Calculated properties

Within DFT (r2SCAN), La4CoAg [C2/c] is found to have a 5d-projected electron count per La site in the occupied bands of 2.3, an occupied La 5d band center relative to the Fermi level of -1.33 eV, a 4f-projected electron count per La site in the occupied bands of 0.1, an occupied La 4f band center relative to the Fermi level of -1.18 eV, a 3d-projected electron count per Co site in the occupied bands of 7.8 and an occupied Co 3d band center relative to the Fermi level of -1.83 eV.

TlPbYBr6 [P-31c] was studied in r²SCAN shifted to the HSE06 gap with spin–orbit coupling, where its direct optical absorption onset E_onset at 1 μm⁻¹ equals 3.56 eV, its theoretical onset energy in excess of the band gap Eg equals 0.02 eV, its direct optical absorption onset E_onset at 10 μm⁻¹ equals 3.89 eV, its α_direct at λ = 589 nm equals 0.00 per μm and its ideal PCE at 0.5 μm absorber thickness (direct transitions only) equals 1.0 %.

Ba2Cu2AsP [P-6m2] was studied in DFT (r2SCAN) (remark: metallic, and in good metals electrons carry most of the heat), where its ratio of bulk modulus to shear modulus equals 1.60, its longitudinal sound velocity vL equals 4.37 km s⁻¹, its vt equals 2.55 km s⁻¹, its mean sound velocity vm equals 2.83 km s⁻¹, its T_Debye equals 291 K and its glass limit of κ_lat equals 0.63 W/mK.

Zr4GeC2Sb [P-6m2] was studied in DFT (r2SCAN), where its absorptive part of the interband relative permittivity at 0.5 eV equals 58, its absorptive part of the interband relative permittivity at 0.75 eV equals 38, its absorptive part of the interband relative permittivity at 1 eV equals 30, its absorptive part of the interband relative permittivity at 1.25 eV equals 24, its absorptive part of the interband relative permittivity at 1.5 eV equals 21 and its absorptive part of the interband relative permittivity at 2 eV equals 15.

Within r²SCAN+rVV10, Y2HfS5 [Cmcm] is found to have an electric field gradient Vzz at Y of 2.21 ×10²¹ V/m², an EFG asymmetry (Y) of 0.24, an electric field gradient Vzz at Hf of 20.4 ×10²¹ V/m², an EFG asymmetry (Hf) of 0.28, an unsigned quadrupole coupling constant (QCC) of Hf of 1665 MHz and a highest Hf NQR frequency of 354 MHz.

Mg4InSn5 [P4/mmm] was studied in DFT (r2SCAN), where its spectral width of the hyperbolic regime equals 0.00 eV and its mean imaginary dielectric constant ε₂ due to interband transitions at wavelengths of 800 to 2500 nm equals 51.

Within DFT (r2SCAN), Rh3InPbS2 [R-3m] is found to have a free-carrier plasma frequency of 2.00 eV, a root-mean-square Fermi velocity of 3.40 ×10⁵ m/s, a resistivity–mean free path product (ρλ) of 47.7 ×10⁻¹⁶ Ω m², a minimum plasma energy ħω_p of 1.49 eV, a maximum plasma frequency of 2.21 eV and a resistivity scaling figure of merit ρλ for the best axis of 37.1 ×10⁻¹⁶ Ω m².

Within DFT (r2SCAN), Pd14CuGe [Amm2] is found to have an average volume of palladium atoms by Bader partitioning of 15.1 Å^3, an average volume of copper atoms by Bader partitioning of 11.1 Å^3 and an average volume of germanium atoms by Bader partitioning of 13.1 Å^3.

TlFeCl5 [P-1] was studied in r²SCAN+U+rVV10, where its energy above the convex hull equals 59 meV atom⁻¹, its ρ equals 3.53 g cm⁻³ and its ΔEf with SOC equals -0.944 eV per atom.

Ni9Ga2S2 [I-4m2] was studied in DFT (r2SCAN), where its 3p-projected electron count per S site in the occupied bands equals 4.6 and its occupied S 3p band center relative to the Fermi level equals -6.01 eV.

Within r²SCAN+rVV10, GeBr2 [P21/c] is found to have a ratio of bulk modulus to shear modulus of 1.71, a longitudinal sound velocity vL of 2.38 km s⁻¹, a vt of 1.37 km s⁻¹, a mean sound velocity vm of 1.52 km s⁻¹, a T_Debye of 146 K and a glass limit of κ_lat of 0.30 W/mK.

Within DFT (r2SCAN), La2YMg6 [P6/mmm] is found to have a N(EF) of 0.79 per eV per atom.

SrNi2P2 [I4/mmm] was studied in DFT (r2SCAN), where its shear modulus equals 43.2 GPa, its E equals 110 GPa, its Poisson's ratio ν equals 0.27, its ρ equals 5.28 g cm⁻³, its bulk modulus B equals 78.0 GPa and its universal elastic anisotropy index equals 1.0.

Within DFT (r2SCAN), Ca2PdCu2 [Immm] is found to have an elastic stiffness C11 of 121 GPa, an elastic stiffness C12 of 70.1 GPa, an elastic stiffness C13 of 30.9 GPa, an elastic stiffness C22 of 110 GPa, an elastic stiffness C23 of 37.0 GPa and an elastic stiffness C33 of 87.9 GPa.

IrV2S4 [C2/m] was studied in DFT (r2SCAN), where its atomic volume equals 16 Å3/atom.

Rb6Ba4Cu12Se13 [Im-3] was studied in hybrid DFT (HSE06), where its theoretical band gap Eg equals 1.8 eV.